compound; theory; remark; rate per path of hopping in the easiest direction (25 °C) [s⁻¹]; rate per path of hopping in the easiest direction (100 °C) [s⁻¹]; rate per path of hopping in the easiest direction (250 °C) [s⁻¹]; rate per path of hopping in the easiest direction (400 °C) [s⁻¹]
isolated W adatom on Cu(111) whose top layer contains Sn at a fraction of 1/4; transition-state theory on RPBE with r2SCAN+rVV10's prefactor; "not checked against measurements; the adatom is metastable, as it's lower once it enters or rearranges the surface; functionals disagree on its spin; the added element's arrangement is assumed"; 41000; 1.5e+06; 8.8e+07; 8.5e+08